Compound	Space group	Method	Heat of formation [eV/atom]
ZnSnMg<sub>2</sub>O<sub>4</sub>	No. 6	DFT (r2SCAN)	-2.04